gas-phase dissociative electron attachment e⁻ + GaMe2Et → GaMe2 + C2H5⁻ by PBE0-D3(BJ)//ωB97X-D3(BJ) (remark: not checked against measurements) => thermochemical reaction threshold ΔE(0 K) 3.27 eV
one Cu atom adsorbed on 6% biaxially tensile-strained free-standing pristine monolayer 1H-WSe2, where it lands by r²SCAN+rVV10 (remark: the spin state depends on the k-mesh) => Hirshfeld moment on Cu 0.00 Bohr magnetons, M_tot 1 Bohr magnetons
the aqueous cleavage of the Si-O bond of Si(OSiH3)(CH3)2-OSiH3 (a cluster model of a low-k organosilicate) by HF with H3O⁺, 3 further explicit waters, etchant at 1 mol/L, its parts already together, direct path with no adduct by LC-ωPBE-D3(BJ)/SMD//B3LYP-D4 (remark: this method missed its lab check; the change with temperature is unreliable) => log10 of the pseudo-first-order Eyring rate constant per bond in s⁻¹ at 80 °C and 1 mol/L preassociated etchant -0.9
Si(100)-p(2×2) (clean, buckled dimers), Hf atom (bonded to 3 N and 5 C, and to Si of the surface) of intact adsorbed HfCp(NMe2)3, coverage 0.85 per nm² by r²SCAN on r²SCAN+rVV10 geometries (remark: partly dissociated, with a bond stretched by over 18%) => Bader atomic charge q(Hf) in the electronic ground state 2.15 e
amorphous In-Ga-Zn oxide (In:Ga:Zn = 1:3:2), O atom (bonded to 1 In, 1 Ga and 2 Zn; 3.08 Å from the defect) at interstitial H (charge -1; as a hydroxyl; nearest metals Zn at 2.3 Å, Ga at 2.4 Å, Ga at 2.4 Å, In at 2.8 Å and In at 3.2 Å) by r2SCAN (remark: not checked against measurements; a learned potential made the glass; metals trap two of the electrons, and in HSE06 such forms are almost never as stable as charge +1; includes a lasting rearrangement of the glass; without the cell's charged background, about 0.2 eV higher per unit of positive charge; with the core hole its sign may differ) => initial-state contribution to the O 1s binding energy shift from the average over O atoms in the defect-free film 0.42 eV, O 1s BE shift (initial state only, same atom, defective minus pristine) 0.07 eV
ordered Hf0.5Zr0.5O2 (P-1, no. 2), Al_Zr, an ordered alloy by DD-RSH-CAM => dNN(Al–O) at q = +1 1.80 Å, displacement of Al from the lattice site in charge state +1 0.48 Å, dNN(Al–O) at q = -1 1.86 Å, displacement of Al from the lattice site in charge state -1 0.24 Å
RhAl (Pm-3m, no. 221), C_i, most stable site, C next to 2 Al and 4 Rh, C taken from CH4 with release of H2 by RPBE on rescaled r²SCAN geometries (remark: not checked against measurements) => solution energy without ZPE correction 5.47 eV, solution energy including r2SCAN zero-point energy 4.95 eV
V_O + H near the interface of a-Al2O3 on a-SiO2, 1.2 Å into the amorphous Al2O3 from interface 1 by r2SCAN (remark: one site in one model; a nearby site is lower; a lower state of another sort isn't counted; includes a wider rearrangement of the stack; a lower structure may be missing; not checked against measurements) => H dissociation energy to interstitial H 2.1 Å into a-Al2O3, EF at mid-gap of a-Al2O3 1.36 eV
A15 Nb3Sb, r2SCAN structure by LAK + Boltzmann transport with a constant mean free path (remark: the same calculation in r2SCAN missed its lab check; the mean Hall coefficient's sign depends on the scattering that is assumed) => ordinary RH (295 K, B → 0) 7.69 ×10⁻¹⁰ m³/C
gas-phase dissociative ionization e⁻ + SbH2(SiMe3) → SbH2⁺ + SiMe3 + 2 e⁻ by CCSD(T)//ωB97X-D3(BJ) (remark: not checked against measurements) => thermochemical reaction threshold ΔE(0 K) 11.17 eV
cluster of 4 Pd atoms on the bare AlN(10-10) surface, lowest form found, unreacted with the surface by rev-vdW-DF2 (remark: the same calculation in r2SCAN+rVV10 missed its lab check) => energy gain per atom on clustering of isolated adatoms (positive if clustering is favourable) 0.33 eV, energy to remove one atom from the cluster as an isolated adatom 0.65 eV, E_f/atom, referenced to the bulk metal 0.86 eV, average binding energy per atom of the supported cluster, free-atom reference (positive = bound) 3.16 eV, ΔE of fission into supported clusters of size 2 and 2 0.62 eV
W(110) (clean surface), reaction HfCp2Me2 → Hf(C5H5)2Me* + Me* (HfCp2Me2 = bis(cyclopentadienyl)dimethylhafnium) at a full inhibitor layer of pyridine (bound by pyridine → C5H4N* + ½ H2; 4.7 per nm²), 1.48 nm² cell, gas at 10 Pa by transition-state theory on rev-vdW-DF2//r²SCAN+rVV10 (remark: not checked against measurements; a higher saddle may lie on the way; the reference layer relaxed to a lower form; with estimated vibrations) => log10 of the site-normalized net reaction rate in s⁻¹ at 150 °C, with competing channels neglected -35.2, log10 of the site-normalized net reaction rate in s⁻¹ at 250 °C, with competing channels neglected -29.2, log10 of the site-normalized net reaction rate in s⁻¹ at 350 °C, with competing channels neglected -25.1
gaseous Zn(OtBu)⁺, cation of: (tert-butoxo)zinc by ωB97M-V//ωB97X-D3(BJ) (remark: the ion is at best metastable) => 2S+1 (ground state) 1
amorphous InGaZnO4 surface with an OH density of 6.9 nm⁻², MoO2Cl2 adsorbed on a full inhibitor layer of aniline (bound by aniline + OH* → C6H6N* + H2O; 4.3 per nm²), 1.16 nm² cell, gas at 10 Pa by transition-state theory on r²SCAN+rVV10 (remark: not checked against measurements; one patch of a glass that a learned potential made; the slab has a lower form; with estimated vibrations) => log10 θeq of the intact molecule at 400 °C, neglecting reactions -8.7
cubic In2O3, C_In, on the 24d site with 6 O neighbours at a mean 2.19 Å by DD-RSH-CAM => dNN(C–O) at q = +1 1.26 Å, displacement of C from the lattice site in charge state +1 1.21 Å
amorphous Al2O3 surface with an OH density of 7.2 nm⁻², tris(dimethylamino)(methyl)silane adsorbed, 1.11 nm² cell, gas at 10 Pa by transition-state theory on HSE06-D3(BJ)//r²SCAN+rVV10 (remark: not checked against measurements; one patch of a glass that a learned potential made; the slab has a lower form) => log10 θeq of the intact molecule at 250 °C, neglecting reactions -8.2
CH3⁺ + Br + 2e⁻ channel in electron ionization of gaseous CH3Br by B2GP-PLYP-D3(BJ)//ωB97X-D3(BJ) (remark: this method's mean absolute error is over its lab check's limit) => thermochemical reaction threshold ΔE(0 K) 12.62 eV
a-In–Ga–Zn–O with cation ratio In:Ga:Zn = 2:1:1, Ga atom (bonded to 6 O at 1.90 to 2.27 Å), defect-free, quenched sample 3 by r2SCAN (remark: such values missed their lab check; a learned potential made the glass) => gallium-71 quadrupolar coupling C_Q 10.0 MHz, asymmetry parameter η of the electric field gradient tensor 0.28
hexagonal La2O3 (P-3m1, no. 164), vanadium substituting for lanthanum, in its lowest form at each charge by HSE06 (remark: the supercell may bias an open shell's anisotropy; not checked against measurements) => lowest principal elastic dipole moment at charge 0 (positive sign: defect expands the lattice) -7.4 eV, middle principal value of the elastic dipole tensor Pij at q = 0 (positive = expands the crystal) -7.4 eV, elastic dipole tensor, max. principal value (q = 0, > 0 for expansion) 0.9 eV
amorphous SiO2 with 2.1 OSiMe3 and 2.1 OH per nm², O atom (in CH2O2; bonded to H and C; donating an H bond to O) of reacted HCOOH (turned into C2H5O2 (with CH3 from the slab, on Si)), coverage 0.69 per nm² by HSE06 ΔSCF on r²SCAN+rVV10 geometries (remark: its lab check passed, but had no case like this; one small patch, and a learned potential made the glass; the surface is metastable, as it has a lower form; other products may be lower) => O 1s XPS peak position on a binding-energy scale zeroed at the adsorbate-free surface's vacuum level and calibrated with one measured line 537.39 eV, O 1s chemical shift referenced to the substrate's own O 1s line -0.16 eV
monoclinic ZrO2 (P21/c), Cl on O's site next to F on O's site, in its lowest form at each charge by DD-r²SCAN (remark: not checked against measurements) => relaxation volume in charge state 0 5.0 Å^3, dE_f/dε for biaxial strain in the (001) plane, tension positive, q = 0 -231 meV/%, strain derivative of the defect formation energy under uniaxial tension along [100], charge state 0 -8 meV/%
planar-constrained hexagonal h-Al0.75Sc0.25N with 2.08% of the cations replaced by B, stress-free, one quasi-random Al35Sc12BN48 cell by r2SCAN (remark: not checked against measurements) => unit-cell parameter a 3.375 Å, unit-cell edge c 4.290 Å
magnesium- and tin-codoped wurtzite GaN, with 25% and 25% of cation sites occupied, respectively, stress-free, one quasi-random Ga24Mg12Sn12N48 cell by PBEsol (remark: not checked against measurements; the gap is narrow, which makes responses unsure) => vL along c at constant D 7.09 km/s
Ru(0001) (clean surface), hexanethiol adsorbed, 1.01 nm² cell by optB88-vdW//r²SCAN+rVV10 (remark: not checked against measurements) => non-dissociative adsorption energy (negative if bound) -1.95 eV
the Σ17 (530)[001] symmetric tilt grain boundary in bcc Ta by r²SCAN + Landauer transport (remark: this method missed its lab check) => RA product 0.648 fΩ m², ⟨R⟩, average electron reflection probability 52.9 %, area-normalised Landauer conductance, G/A 0.8167 ×10¹⁵ S/m²
single gas-phase pair of neutral Na and Rb atoms, lowest electronic state found, relative to the separate atoms by scalar-relativistic MP2 (remark: not checked against measurements) => interaction energy ΔE_int at 0.2 Å 7813.4 eV, interaction energy ΔE_int at 0.25 Å 4910.2 eV, interaction energy ΔE_int at 0.3 Å 3216.4 eV, interaction energy ΔE_int at 0.35 Å 2190.9 eV, interaction energy ΔE_int at 0.4 Å 1551.6 eV, interaction energy ΔE_int at 0.45 Å 1139.0 eV
gas-phase reaction GaMe2(NEt2) → GaMe2(NHEt) + C2H4 by transition-state theory on ωB97M(2)//PBE0-D3(BJ) (remark: not checked against measurements) => common logarithm of the unimolecular rate coefficient in the high-pressure limit (s⁻¹), 200 °C -18.4, common logarithm of the unimolecular rate coefficient in the high-pressure limit (s⁻¹), 300 °C -12.7, common logarithm of the unimolecular rate coefficient in the high-pressure limit (s⁻¹), 400 °C -8.8
ZrO2 in the tetragonal P42/nmc structure with Bi replacing 12.5% of the cations, charge-balanced by vacancies on 3.12% of the O sites, stress-free, one quasi-random Zr28Bi4O62 cell by r²SCAN+rVV10 (remark: the tetragonal cell is distorted, and is tetragonal only on average) => density ρ 6.593 g cm⁻³, effective polar phonon frequency 224 1/cm
gaseous Si2H5(NiPr2), name: (diisopropylamino)disilane by ωB97X-D3(BJ) => stockholder (Hirshfeld) charge on the SiH3 group -0.06 e
oxygen vacancy near the a-Hf0.5Zr0.5O2/a-SiO2 interface, 0.3 Å into the amorphous Hf0.5Zr0.5O2 from interface 1, at a site bonded to 1 Si + 1 Zr by HSE06 (remark: one site in one model) => net magnetic moment (spin only) in charge state +2 0.00 Bohr magnetons, d_min(Si-Zr) across the vacancy, q = +2 3.57 Å
gas-phase reaction CaMe2 → CaMe + Me by CCSD(T)//PBE0-D3(BJ) (remark: not checked against measurements) => enthalpy of bond dissociation at 298 K 209.2 kJ mol⁻¹
step IrF* + H* ⟶ HF* + Ir* on the Ir(211) slab by optB88-vdW//rev-vdW-DF2 (remark: the same calculation in rev-vdW-DF2 missed its lab check; the saddle is only one stage's, and another may be higher; DFT didn't follow the whole path) => activation energy Ea (reference: reactants adsorbed separately) 1.28 eV